formula & symmetry & system & functional & remark & result & lab value \\
\hline
As1 Rh1 Te1 & - & (001) film, approx. thickness 12 Å, Bi instead of the outermost As & hybrid DFT (HSE06) & - & computed bandgap energy 0.46 eV & - \\
Au3 Sc3 Sn1 Zn2 & Amm2, #38 & - & vdW-DF3-opt2 & doubtful: it includes the strain energy of another functional's geometry & energy of mixing ΔE_mix (reference states: ScAuSn and ScAuZn, both in space group P-62m) -37.48 meV per atom & - \\
arsenic triselenide & C2/m, #12 & Vac_Se× (site 2 of 3), 30-atom host supercell & DFT (r2SCAN) & doubtful: the cell's symmetry or starting geometry may have kept it from a lower structure & computed max. energy gap near E_F 0.493 eV; computed E_LUMO − E_HOMO 0.493 eV & undoped As2Se3 (amorphous): optical gap 1.8 eV (approximate) \\
RuNiGaAl & Pmmm & Si substituting for Al, 1 in 8 & DFT (r2SCAN) & - & substitutional energy 0.69 eV & - \\